First-principles data

SnCdCu2Te2S2 (Fmm2), point defect N_{S} by HSE06 → transition level ε(0/1-) measured from the VBM 0.03 eV, transition level ε(0/1-) measured down from the CBM 0.53 eV
AgBaSb (P63/mmc), point defect C_{Sb} by r2SCAN+rVV10 with HSE06 band edges → transition level ε(0/1-) measured from the VBM 0.01 eV, transition level ε(0/1-) measured down from the CBM 0.50 eV